Calculated properties

a Ba6BiAlB6O18(3-2-12) slab in R-3, no. 148 (against: Si) was studied in band alignment (HSE06, as a correction to r2SCAN+rVV10) (remark: about 0.6 eV less on a face of like energy), where its barrier for holes from silicon by HSE06 equals 0.48 eV and its limiting barrier from silicon by HSE06 equals 0.48 eV. Within band alignment (HSE06, as a correction to r2SCAN), the (0001) surface of La4Nd2O9 in P-3m1 (against: Si) (remark: about 0.4 eV less on a face of like energy; 4f levels left out) is found to have a barrier for holes from silicon by HSE06 of 0.91 eV and a limiting barrier from silicon by HSE06 of 0.91 eV.